Ti2W3 (#166) / MACE-MPA-0 (machine-learned potential) / volume: 16 Å³ per atom
Mg6STe4Se (#5) / r2SCAN meta-GGA / volume: 24 Å³ per atom
Al5AsP3Sb (#8) / MACE-MPA-0 (machine-learned potential) / volume: 23 Å³ per atom
CdZn3Te4 (#8) / HSE06 hybrid DFT / volume: 31 Å³ per atom
BaSrCdPBi (#36) / HSE06 hybrid DFT / volume: 33 Å³ per atom
TaV2SnS8 (#10) / DFT-LDA (remark: doubtful) / volume: 18 Å³ per atom
HfCuSi2 (P4/nmm) / PET-OMAD-S (machine-learned potential) / volume: 15 Å³ per atom
Al3GaTe2Se2 (Cm) / rev-vdW-DF2 / volume: 28 Å³ per atom